Calculations on a neutral missing Tc atom in Tc2Al (#139) (27-atom cell) with DFT-PBEsol yield a mean outward shift of the defect site's first shell of neighbours of -0.027 Å and a largest shift of a host atom of 0.093 Å.